DFT results

| compound | symmetry | case | method | remark | formation energy E_f [eV] |
|---|---|---|---|---|---|
| Cd1 Hg1 S1 Te1 | No. 6 | neutral mercury-on-cadmium antisite (next to 2 S and 2 Te), 24-site supercell, all Δμ = 0 relative to the elemental phases | PBEsol | - | 0.7 |
| Au1 Ca1 Ga2 Zn1 | No. 44 | neutral gallium monovacancy (5-fold site), 25-site supercell, all Δμ = 0 relative to the elemental phases | PBEsol | - | 1.3 |
| As4 Ga7 P3 | No. 44 | neutral phosphorus-on-arsenic antisite (site 1 of 4), 28-site supercell, all Δμ = 0 relative to the elemental phases | TM | doubtful: it includes the strain energy of another functional's geometry | -0.1 |
| Ge1 O8 Si2 Zn2 | No. 2 | neutral oxygen monovacancy (site 4 of 4), 26-site supercell, all Δμ = 0 relative to the elemental phases | WC | doubtful: it includes the strain energy of another functional's geometry | 3.4 |
| Al1 As3 Ga5 Sb3 | No. 6 | neutral aluminum-on-arsenic antisite (site 2 of 3), 24-site supercell, all Δμ = 0 relative to the elemental phases | SOGGA | doubtful: it includes the strain energy of another functional's geometry | 1.8 |
| Nb7 Ru1 | No. 139 | neutral niobium monovacancy (site 1 of 3), 32-atom host supercell, Nb-rich regime | r2SCAN+D3(BJ)+SOC | doubtful: it includes the strain energy of another functional's geometry | 2.7 |
| S5 Sc6 | No. 12 | neutral scandium monovacancy (site 2 of 2), 33-atom host supercell, S-rich regime | LDA | doubtful: it includes the strain energy of another functional's geometry | -1.6 |
| C1 N3 S3 Sc8 | No. 166 | neutral sulfur-on-carbon antisite, 60-site supercell, all Δμ = 0 relative to the elemental phases | PET-OMAD-S (machine-learned potential) | - | -1.8 |
| Bi1 Ca1 In2 | No. 123 | neutral calcium-on-bismuth antisite, 32-site supercell, all Δμ = 0 relative to the elemental phases | vdW-DF-C09 | doubtful: it includes the strain energy of another functional's geometry | 0.3 |
| In7 Sn2 | No. 162 | neutral indium monovacancy (next to 6 In and 6 Sn), 27-atom host supercell, In-rich regime | r2SCAN | doubtful: it includes the strain energy of another functional's geometry | 0.0 |
| Ga1 Ge1 Ru4 Zn2 | No. 123 | neutral gallium monovacancy, 32-site supercell, all Δμ = 0 relative to the elemental phases | PBEsol | - | 4.0 |
| cesium zirconate | No. 63 | neutral zirconium monovacancy, 36-site supercell, all Δμ = 0 relative to the elemental phases | SevenNet-l3i5+D3(BJ) (machine-learned potential) | - | 14.8 |